Calculated properties

amorphous-phase InGaZnO₄, Zn atom (bonded to 4 O; 3.91 Å from the defect) at an O vacancy holding two H (charge 0; as two H on metals; the missing O was bonded to 1 Ga and 3 Zn; nearest metals Zn at 1.7 Å, Zn at 1.9 Å, Zn at 2.5 Å, Ga at 3.1 Å and In at 3.4 Å) by DFT-r2SCAN (remark: not checked against measurements; a learned potential made the glass; with the core hole its sign may differ) => Zn 1s binding energy shift without final-state effects, relative to the Zn average in the defect-free film -0.49 eV, initial-state Zn 1s core-level shift (CLS) from the same atom's binding energy in the pristine structure -0.18 eV
amorphous In-Ga-Zn-O (In:Ga:Zn = 1:1:2), Zn atom (bonded to 4 O; 2.75 Å from the defect) at interstitial H (charge -1; as a hydroxyl; nearest metals Zn at 2.3 Å, Zn at 2.4 Å, In at 2.5 Å, Zn at 2.8 Å and Zn at 3.1 Å) by DFT-r2SCAN (remark: not checked against measurements; a learned potential made the glass; metals trap two of the electrons, and in HSE06 such forms are almost never as stable as charge +1; without the cell's charged background, about 0.2 eV higher per unit of positive charge; with the core hole its sign may differ) => Zn 1s binding energy shift without final-state effects, relative to the Zn average in the defect-free film -0.16 eV, initial-state Zn 1s core-level shift (CLS) from the same atom's binding energy in the pristine structure -0.04 eV